First-principles data

B2GP-PLYP-D3(BJ)//ωB97X-D3(BJ) predicts that gaseous TiCl2(OtBu) (name: (tert-butoxo)dichlorotitanium) (remark: not checked against measurements) has a vertical ionization energy of 7.91 eV, an adiabatic ionization energy of 7.64 eV, a vertical electron affinity of 0.67 eV, an adiabatic electron affinity of 1.19 eV and an anion vertical detachment energy of 1.66 eV.
HSE06 on r²SCAN+rVV10 geometries gives Ce-substituted Hf0.5Zr0.5O2 (monoclinic, P21/c) with a Ce cation fraction of 6.25% (epitaxial constraint: polar phase (111), biaxial strain +3%, orientation of lowest energy for this phase, 1 SQS, Hf15Zr15Ce2O64) (remark: not checked against measurements) an energy relative to the polar Pca21 film of -41.1 meV per formula unit.
RPBE//rev-vdW-DF2 predicts that the reaction Al(CH3CH(CH2)CH3)I2* → AlI2* + CH3CH(CH2)CH3* on Al-terminated Al3Ta(110) (remark: no saddle was found on the path) has an energy of the proposed path's top above the adsorbed reactant of 0.26 eV and an energy of the proposed path's top relative to the gas-phase reactant of -0.71 eV.
harmonic transition-state theory on rev-vdW-DF2 predicts that the bimolecular surface reaction of Al(CH3)2 and WO2Cl2 adsorbates to Al(CH3)2Cl and WO2Cl adsorbates on the (110) face of tungsten (remark: this method missed its lab check on barriers; only an estimate, as no saddle converged) has a log10 of the backward rate constant in s⁻¹ (300 °C, per site at unit coverages) of 8.5.
r²SCAN+rVV10 gives a free-standing (001) slab of polar orthorhombic (Pca21) Hf0.5Zr0.5O2 with 4 cation layers (bulk P ∥ c, alternating Hf/Zr planes, unpassivated, faces labeled by P as cut) (remark: not checked against measurements; the film left that phase as it relaxed, and what it became depends on the search) a mean bond length of O bound to 2 cations (at the polarization's positive face) of 2.03 Å, a mean Bader charge of O bound to 2 cations (at the polarization's positive face) of -1.28 e, a mean bond length of O bound to 3 cations (at the polarization's positive face) of 2.06 Å, a mean Bader charge of O bound to 3 cations (at the polarization's positive face) of -1.28 e, a mean bond length of O bound to 4 cations (at the polarization's positive face) of 2.24 Å and a mean Bader charge of O bound to 4 cations (at the polarization's positive face) of -1.37 e.
transition-state theory on HSE06-D3(BJ)//r²SCAN+rVV10 predicts that the reaction O-[C6H11]* + MoCl5 → O-MoCl4* + [C6H11]Cl at a full inhibitor layer of 3-hexyne (bound by hexyne + H* → C6H11*; 2.7 per nm²), less one molecule per cell, on amorphous TiO2 with 4.1 OH/nm² (1.46 nm² supercell, gas pressure 10 Pa) (remark: not checked against measurements; an unconfirmed saddle; one patch of a glass that a learned potential made; with estimated vibrations) has a log10 of the rate constant of the reaction from the adsorbed state in s⁻¹ (400 °C) of -0.2.
DLPNO-CCSD(T)/CBS//B3LYP-D4 plus ωB97M-V/SMD solvation predicts that the aqueous cleavage of the Si-N bond of Si(NH2)3-NH2 (a cluster model of silicon nitride) by NH2OH (by its O) (plus 3 explicit H2O, etchant conc. 1 M, proceeding associatively) (remark: this method missed its lab check; the change with temperature is unreliable; ωB97M-V's Si-N barriers are far below those from measured etch rates) has a log10 of the Eyring rate per bond in s⁻¹ (80 °C, 1 mol/L of etchant) of 1.2.
optB88-vdW//rev-vdW-DF2 predicts that SiCl2I on the Si-terminated (111) surface of NiSi2 (remark: the same calculation in rev-vdW-DF2 missed its lab check) has a formation energy (against HCl(g), SiH4(g), HI(g) and H2(g)) of -3.47 eV.
DFT (r2SCAN) predicts that H in an interstitial position (H_i) in tetragonal BaTiO3 in No. 99 (remark: the perfect host is probably unstable at 0 K) has a Bader charge of the H atom (defect charge +1) of 0.54 e.
PBEsol ΔSCF on r²SCAN+rVV10 geometries predicts that a C atom (in C6H6N; bonded to H and 2 C, and to Co of the surface; one of 2 alike) of the adsorbed product of the step aniline → NHPh* + H* (aniline dissociates at a bond to H) on bare Co(0001) slab (coverage 1.19 × 10¹⁴ cm⁻²) (remark: its lab check passed, but had no case like this; the product may have lower forms) has a core-level C 1s binding energy (from the Fermi level, calibrated to one measured line) of 284.40 eV.
harmonic transition-state theory on RPBE//rev-vdW-DF2 gives SiFI3* → SiFI2* + I* on Co/Si-terminated CoSi(100) (remark: the barrier may be too low, as DFT didn't follow the whole path) a log10 of the forward rate constant in s⁻¹ (200 °C) of 11.7, a log10 of the forward rate constant in s⁻¹ (300 °C) of 11.8, a log10 of the forward rate constant in s⁻¹ (400 °C) of 11.9, a log10 of the backward rate constant in s⁻¹ (300 °C, per site at unit coverages) of 5.8 and a log10 of the reaction probability per collision from the gas (300 °C) of 0.0.
HSE06 on r²SCAN geometries predicts that an In atom (neighbours O at 2.11, 2.17, 2.20, 2.25 and 2.30 Å; H at 1.92 Å; nearest metal Ga at 3.11 Å; 1.92 Å from the defect) at an O vacancy holding one H (charge +1; as H on metal; the missing O was bonded to 3 In and 1 Ga; nearest metals In at 2.2 Å, Ga at 2.3 Å, In at 2.3 Å, In at 2.7 Å and Ga at 3.6 Å) in am-InGaZnO4 (remark: such values missed their lab check, which had only other elements; a learned potential made the glass) has a quadrupole coupling C_Q of ¹¹⁵In of 156 MHz and a field-gradient asymmetry η of 0.52.